Calculated properties

[r²SCAN+rVV10] C18H36N8O8S2 (space group P-1, no. 2): pressure coefficient of the band gap dE_g/dP = -56.7 meV/GPa, theoretical hydrostatic deformation potential of the gap (dE_g/dlnV) = 0.84 eV, incompressibility K = 14.8 GPa